| formula | space group | system | method | remark | magnetization M [μB per atom] |
|---|---|---|---|---|---|
| Fe2Ni9Pb | P4/mmm | - | DFT (LDA) | - | 0.83 |
| monoclinic IrSeSO8 | Cm | - | r²SCAN0 | - | 0.09 |
| orthorhombic Fe5Mn4Si3 | Imm2 | - | DFT (PBEsol) | - | 0.64 |
| tetragonal BiTi2FeO6 | I4mm | lattice parameters set to ScTi2BiO6 values | DFT (PBEsol) | - | 0.38 |
| rhombohedral GdKTe2 | R-3m | under uniaxial strain of +1.5% in the [1-100] direction | ωB97X | - | 1.75 |
| hexagonal GaZnGd | P63/mmc | - | PBEsol+SOC | - | 2.40 |
| monoclinic Ag2Pt3Fe4 | C2/m | - | BEEF-vdW | - | 1.41 |
| tetragonal ZrGdSb | I4/mmm | pressurized to 4 GPa | DFT (PBEsol) | - | 2.49 |
| V3MnGa2C2 | P-3m1 | P-3m1 order with 17% unlike pairs | optB88-vdW | - | 0.33 |
| YMn3Zn9 | C2/m | - | HISS | not the ground state | 0.95 |
| orthorhombic Ag3FeF7 | Cmmm | applied [100]–[001] shear of +3.6% | AM05 | - | 0.37 |
| orthorhombic RuTiZrPb3O9 | Amm2 | under biaxial strain of +1.2% in the (100) plane | r²SCAN+rVV10 | - | 0.13 |
| CuFe6Ni7 | P4/mmm | at 1.5 GPa | DFT (PBEsol) | - | 1.34 |
| tetragonal manganese(II) niobate | P42/mnm | - | HSE12 | - | 0.56 |
| monoclinic Cu2USr2S5 | C2/m | under uniaxial strain of +3% in the [001] direction | DFT (LDA) | - | 0.20 |
| monoclinic TaV2C2 | C2/c | lattice parameters set to Zr2TaC2 values | r²SCAN+D3(BJ)-ATM | - | 0.19 |